| Formula | Functional | Remark | Result |
|---|---|---|---|
| ScF<sub>3</sub>(110)/CaSnF<sub>6</sub>(01-12) interface | r2SCAN+rVV10 with HSE06 band edges | - | valence-band edge of ScF<sub>3</sub> above that of CaSnF<sub>6</sub> -0.265 eV; conduction-band edge of ScF<sub>3</sub> above that of CaSnF<sub>6</sub> 0.557 eV |
| R-3m TlSbTe2(10-14) on F-43m InAs(110) | r2SCAN+rVV10 with HSE06 band edges | - | valence-band edge of TlSbTe<sub>2</sub> above that of InAs 0.495 eV; conduction-band edge of TlSbTe<sub>2</sub> above that of InAs 0.315 eV |
| NaI(100)/CaTe(100) interface, coincidence cell 2 | r2SCAN+rVV10 with HSE06 band edges | - | valence-band edge of NaI above that of CaTe -1.67 eV; conduction-band edge of NaI above that of CaTe 0.776 eV |
| RbF(100)/Ca<sub>2</sub>SnO<sub>4</sub>(010) interface | r2SCAN+rVV10 with HSE06 band edges | - | valence-band edge of RbF above that of Ca<sub>2</sub>SnO<sub>4</sub> -2.80 eV; conduction-band edge of RbF above that of Ca<sub>2</sub>SnO<sub>4</sub> 0.463 eV |
| KMgF<sub>3</sub>(100)/Ba<sub>2</sub>MgWO<sub>6</sub>(100) interface | r2SCAN+rVV10 with HSE06 band edges | - | valence-band edge of KMgF<sub>3</sub> above that of Ba<sub>2</sub>MgWO<sub>6</sub> -3.21 eV; conduction-band edge of KMgF<sub>3</sub> above that of Ba<sub>2</sub>MgWO<sub>6</sub> 2.30 eV |
| MgCl<sub>2</sub>(0001)/PbSe(100) interface | r2SCAN+rVV10 with HSE06 band edges | - | valence-band edge of MgCl<sub>2</sub> above that of PbSe -4.55 eV; conduction-band edge of MgCl<sub>2</sub> above that of PbSe 2.14 eV |
| RbF(100)/RbTbS<sub>2</sub>(10-11) interface | r2SCAN+rVV10 with HSE06 band edges | 4f levels left out | valence-band edge of RbF above that of RbTbS<sub>2</sub> -2.29 eV; conduction-band edge of RbF above that of RbTbS<sub>2</sub> 2.33 eV |
| CaF<sub>2</sub>(111)/CaO<sub>2</sub>(001) interface | r2SCAN+rVV10 with HSE06 band edges | - | valence-band edge of CaF<sub>2</sub> above that of CaO<sub>2</sub> -3.10 eV; conduction-band edge of CaF<sub>2</sub> above that of CaO<sub>2</sub> 1.28 eV |
| La<sub>2</sub>O<sub>2</sub>S(0001)/SrGd<sub>2</sub>O<sub>4</sub>(001) interface | r2SCAN+rVV10 with HSE06 band edges | 4f levels left out | valence-band edge of La<sub>2</sub>O<sub>2</sub>S above that of SrGd<sub>2</sub>O<sub>4</sub> 0.811 eV; conduction-band edge of La<sub>2</sub>O<sub>2</sub>S above that of SrGd<sub>2</sub>O<sub>4</sub> -0.194 eV |
| NaF(100)/Ca<sub>2</sub>AsI(10-14) interface | r2SCAN+rVV10 with HSE06 band edges | - | valence-band edge of NaF above that of Ca<sub>2</sub>AsI -5.80 eV; conduction-band edge of NaF above that of Ca<sub>2</sub>AsI 0.930 eV |
| MgF<sub>2</sub>(101)/ZnPdF<sub>6</sub>(11-20) interface | r2SCAN+rVV10 with HSE06 band edges | - | valence-band edge of MgF<sub>2</sub> above that of ZnPdF<sub>6</sub> -0.0684 eV; conduction-band edge of MgF<sub>2</sub> above that of ZnPdF<sub>6</sub> 5.66 eV |
| BeSe(110)/Ca<sub>2</sub>Al<sub>2</sub>O<sub>5</sub>(010) interface | r2SCAN+rVV10 with HSE06 band edges | - | valence-band edge of BeSe above that of Ca<sub>2</sub>Al<sub>2</sub>O<sub>5</sub> 2.19 eV; conduction-band edge of BeSe above that of Ca<sub>2</sub>Al<sub>2</sub>O<sub>5</sub> 0.236 eV |
| KF(100)/ferroelectric orthorhombic ZrO<sub>2</sub>(100) interface | r2SCAN+rVV10 with HSE06 band edges | - | valence-band edge of KF above that of ZrO<sub>2</sub> -1.91 eV; conduction-band edge of KF above that of ZrO<sub>2</sub> 0.993 eV |
| Al<sub>4</sub>CO<sub>4</sub>(010)/Zn<sub>2</sub>SnO<sub>4</sub>(010) [spinel (110)] interface | r2SCAN+rVV10 with HSE06 band edges | - | valence-band edge of Al<sub>4</sub>CO<sub>4</sub> above that of Zn<sub>2</sub>SnO<sub>4</sub> 0.465 eV; conduction-band edge of Al<sub>4</sub>CO<sub>4</sub> above that of Zn<sub>2</sub>SnO<sub>4</sub> 2.86 eV |
| MgGeN<sub>2</sub>(010)/Ta<sub>3</sub>N<sub>5</sub>(110) interface | r2SCAN+rVV10 with HSE06 band edges | - | valence-band edge of MgGeN<sub>2</sub> above that of Ta<sub>3</sub>N<sub>5</sub> -0.575 eV; conduction-band edge of MgGeN<sub>2</sub> above that of Ta<sub>3</sub>N<sub>5</sub> 1.36 eV |
| P42/mnm TiO2(101) on C2/m ZnV2O6(001) | r2SCAN+rVV10 with HSE06 band edges | - | valence-band edge of TiO<sub>2</sub> above that of ZnV<sub>2</sub>O<sub>6</sub> 1.12 eV; conduction-band edge of TiO<sub>2</sub> above that of ZnV<sub>2</sub>O<sub>6</sub> 0.915 eV |
| F-43m AlAs(111)A on R3m InSe(0001) | r2SCAN+rVV10 with HSE06 band edges | - | valence-band edge of AlAs above that of InSe 1.08 eV; conduction-band edge of AlAs above that of InSe 1.94 eV |
| HgCdTe<sub>2</sub>(112) [zincblende (110)]/AgAlSe<sub>2</sub>(101) interface | r2SCAN+rVV10 with HSE06 band edges | - | valence-band edge of HgCdTe<sub>2</sub> above that of AgAlSe<sub>2</sub> 0.845 eV; conduction-band edge of HgCdTe<sub>2</sub> above that of AgAlSe<sub>2</sub> -1.03 eV |
| LiF(100)/BeAl<sub>2</sub>O<sub>4</sub>(100) interface | r2SCAN+rVV10 with HSE06 band edges | - | valence-band edge of LiF above that of BeAl<sub>2</sub>O<sub>4</sub> -3.16 eV; conduction-band edge of LiF above that of BeAl<sub>2</sub>O<sub>4</sub> 0.287 eV |
| WS<sub>2</sub>(0001)/GaSe(0001) (P6<sub>3</sub>/mmc) interface | r2SCAN+rVV10 with HSE06 band edges | - | valence-band edge of WS<sub>2</sub> above that of GaSe -0.116 eV; conduction-band edge of WS<sub>2</sub> above that of GaSe -0.405 eV |
| Fm-3m MgS(100) on Fd-3m ZnAl2S4(100) | r2SCAN+rVV10 with HSE06 band edges | - | valence-band edge of MgS above that of ZnAl<sub>2</sub>S<sub>4</sub> 0.927 eV; conduction-band edge of MgS above that of ZnAl<sub>2</sub>S<sub>4</sub> 1.35 eV |
| CaF<sub>2</sub>(110)/AlGaN<sub>2</sub>(100) [wurtzite (11-20)] interface, coincidence cell 2 | r2SCAN+rVV10 with HSE06 band edges | - | valence-band edge of CaF<sub>2</sub> above that of AlGaN<sub>2</sub> -4.95 eV; conduction-band edge of CaF<sub>2</sub> above that of AlGaN<sub>2</sub> 0.152 eV |
| BAs(110)/SiC<sub>2</sub>N<sub>4</sub>(110) interface | r2SCAN+rVV10 with HSE06 band edges | - | valence-band edge of BAs above that of SiC<sub>2</sub>N<sub>4</sub> 2.15 eV; conduction-band edge of BAs above that of SiC<sub>2</sub>N<sub>4</sub> -1.66 eV |
| MgO<sub>2</sub>H<sub>2</sub>(0001)/SiC<sub>2</sub>N<sub>4</sub>(111) interface | r2SCAN+rVV10 with HSE06 band edges | - | valence-band edge of MgO<sub>2</sub>H<sub>2</sub> above that of SiC<sub>2</sub>N<sub>4</sub> -1.01 eV; conduction-band edge of MgO<sub>2</sub>H<sub>2</sub> above that of SiC<sub>2</sub>N<sub>4</sub> -0.0345 eV |
| R-3c LaAlO3(10-14) on Pnma YScO3(100) | r2SCAN+rVV10 with HSE06 band edges | - | valence-band edge of LaAlO<sub>3</sub> above that of YScO<sub>3</sub> -0.0704 eV; conduction-band edge of LaAlO<sub>3</sub> above that of YScO<sub>3</sub> -1.13 eV |
| hexagonal BN(0001)/TeO<sub>2</sub>(101) interface | r2SCAN+rVV10 with HSE06 band edges | - | valence-band edge of BN above that of TeO<sub>2</sub> 0.321 eV; conduction-band edge of BN above that of TeO<sub>2</sub> 1.71 eV |
| CaS(100)/Sr<sub>2</sub>NI(10-11) interface, coincidence cell 2 | r2SCAN+rVV10 with HSE06 band edges | - | valence-band edge of CaS above that of Sr<sub>2</sub>NI -1.87 eV; conduction-band edge of CaS above that of Sr<sub>2</sub>NI -1.27 eV |
| Fm-3m NaBr(100) on R-3m NaInSe2(10-14) | r2SCAN+rVV10 with HSE06 band edges | - | valence-band edge of NaBr above that of NaInSe<sub>2</sub> -1.49 eV; conduction-band edge of NaBr above that of NaInSe<sub>2</sub> 2.07 eV |
| CaO<sub>2</sub>H<sub>2</sub>(0001)/CaZn<sub>2</sub>As<sub>2</sub>(0001) interface | r2SCAN+rVV10 with HSE06 band edges | - | valence-band edge of CaO<sub>2</sub>H<sub>2</sub> above that of CaZn<sub>2</sub>As<sub>2</sub> -3.53 eV; conduction-band edge of CaO<sub>2</sub>H<sub>2</sub> above that of CaZn<sub>2</sub>As<sub>2</sub> 1.40 eV |
| RbI(110)/RbLaO<sub>2</sub>(10-14) interface | r2SCAN+rVV10 with HSE06 band edges | - | valence-band edge of RbI above that of RbLaO<sub>2</sub> -0.770 eV; conduction-band edge of RbI above that of RbLaO<sub>2</sub> -0.910 eV |
| ZnO(0001)A/SnS<sub>2</sub>(0001) interface | r2SCAN+rVV10 with HSE06 band edges | - | valence-band edge of ZnO above that of SnS<sub>2</sub> -0.912 eV; conduction-band edge of ZnO above that of SnS<sub>2</sub> -0.673 eV |
| Fe<sub>2</sub>O<sub>3</sub>(0001)/Na<sub>2</sub>Te(111) interface | r2SCAN+rVV10 with HSE06 band edges | - | valence-band edge of Fe<sub>2</sub>O<sub>3</sub> above that of Na<sub>2</sub>Te -0.466 eV; conduction-band edge of Fe<sub>2</sub>O<sub>3</sub> above that of Na<sub>2</sub>Te 0.257 eV |